Calculated properties

Formula, Space group, Case, Functional, Remark, Result
a-SiO2 (4.1 OH/nm²), -, "tetrakis(dimethylamido)hafnium adsorbed on a full inhibitor layer of acetic acid (bound by AcOH + OH* → C2H3O2* + H2O; 3.4 per nm²), less one molecule per cell,, 1.45 nm² supercell, gas pressure 10 Pa", transition-state theory on rev-vdW-DF2//r2SCAN+rVV10, not checked against measurements; one patch of a glass that a learned potential made; the slab has a lower form; with estimated vibrations, "log10(equilibrium coverage) of the molecularly adsorbed species at 250 °C, as a fraction of sites and with reactions neglected -11.8"
(0001) face of beta-Si3N4 bearing 6.0 NH2 and 6.0 NH species per square nanometre, -, "C atom (bonded to O and 2 C) of intact adsorbed hexafluoroacetylacetone (enol), surface coverage 0.67 nm⁻²", r2SCAN on r2SCAN+rVV10 geometries, "at best metastable, as a reacted form is lower", "Bader atomic charge q(C) in the electronic ground state 0.81 e; Bader charge on C in the core-hole state, including the charge of the hole -0.40 e; screening electrons gained by the adsorbate with the core hole (Bader count, which overstates charge transfer) 0.17"
"Si(100)-(2×1), with one F on each dimer atom", -, "etch step F2(g) → F (on a further Si) + F (on the site's own Si and its neighbour Si), with the surface's Si-Si parted (the first reaction of F2 near the Si-O back bond of (*O)(*Si)(*SiF)SiF; O inserted in one of its back bonds), 1.18 nm² cell", RPBE//r2SCAN+rVV10, not checked against measurements, initial-state adsorption energy E_ads (negative values indicate binding) 0.14 eV; energy of the product relative to the separated reactants -5.76 eV
Al2Y, No. 227, Y vacancy defect, RPBE, the same calculation in r2SCAN missed its lab check on diffusion in compounds, "activation energy for migration 0.58 eV; diffusion activation energy Q, E_f + E_m, stoichiometric composition at 300 °C 2.17 eV"
"H/4H-SiC(0001) (1 ML, atop Si)", -, "O atom (in H3O4Ru; bonded to H and Ru, and to Si of the surface; O-Ru 2.14 Å, O-surface Si 1.76 Å; one of 2 alike) of reacted RuO4 (split into ORu (on C and Si) and 3 × OH (with H from the slab, on Si)), surface coverage 1.02 nm⁻²", HSE06 ΔSCF on r2SCAN+rVV10 geometries, "its lab check passed, but had no case like this; other products may be lower", binding energy E_b of the oxygen 1s level with respect to the vacuum level of the surface without adsorbates (calibrated to one measured line) 536.91 eV
*SiH2F → *SiH2 + *F on Mo5Si3(110) (Si-terminated), -, -, r2SCAN+rVV10//rev-vdW-DF2, the same calculation in rev-vdW-DF2 missed its lab check, activation barrier relative to the adsorbed reactant 1.22 eV
"p(2×1)-O/Mo(110) (0.5 ML, threefold hollow)", -, "Si atom (in C3H9Si; bonded to 3 C, and to O of the surface) of the adsorbed product of the step SiMe3(NMe2) → SiMe3* + NMe2*, surface coverage 0.89 nm⁻²", r2SCAN ΔSCF on r2SCAN+rVV10 geometries, not checked against measurements; the product may have lower forms, "core-level Si 2p3/2 binding-energy shift (relative to Si bonded to N and 3 C in gaseous SiMe3(NMe2), after adding the adsorbate-free surface's work function) 0.27 eV; initial-state part of the Si 2p3/2 shift (relative to Si bonded to N and 3 C in gaseous SiMe3(NMe2), after adding the adsorbate-free surface's work function) 1.93 eV; final-state (screening) part of the Si 2p3/2 shift (relative to Si bonded to N and 3 C in gaseous SiMe3(NMe2), after adding the adsorbate-free surface's work function) -1.66 eV"
gaseous TaHCl2, -, name: dichlorohydridotantalum, ωB97M-V//ωB97X-D3(BJ), "the singlet is spin-contaminated, so the true gap is probably about twice this", triplet-to-singlet electronic energy change 0.19 eV